Q: What does DFT-PBE give for TiGeO4 in No. 65?
A: The length of lattice vector a is 6.476 Å, the unit cell dimension b is 6.504 Å, the lattice parameter c is 2.917 Å, the crystal density is 4.988 g/cm^3, the average distance from each atom to its closest neighbor is 1.928 Å and the average distance from Ti to its 6 nearest neighbors is 1.966 Å.